We ran r2SCAN+U on triclinic Ca8La8CuCo7Nb8O48 in P1 and found that its shear modulus μ is 55 GPa and its E-modulus is 149 GPa.
We ran r2SCAN meta-GGA on orthorhombic SrCu3Ga2 intermetallic in Cmcm and found that its volume per atom is 18 Å3/atom.